First-principles data

1. surface reaction TiH(NH2)F_ads → Ti(NH2)F_ads + H_ads on TiN(100), N/Ti termination: harmonic transition-state theory on r2SCAN+rVV10//rev-vdW-DF2 (remark: the same calculation in rev-vdW-DF2 missed its lab check on barriers) log10(kf/s⁻¹) at 200 °C 1.4, log10(kf/s⁻¹) at 300 °C 3.4, log10(kf/s⁻¹) at 400 °C 4.9, log10 of the backward rate constant in site⁻¹ s⁻¹ at 300 °C and unit coverages 9.4
2. monolayer GaSe-type AlTe on a polar monolayer of α-In2Se3, 1×1 on 1×1 cells, the polar layer strained to fit, the polar layer's dipole towards GaSe-type AlTe, which lies on its fourfold side: optB86b-vdW (remark: not checked against measurements) vacuum-aligned VBM (upper-side vacuum) -5.175 eV, EC − E_vac,top -4.233 eV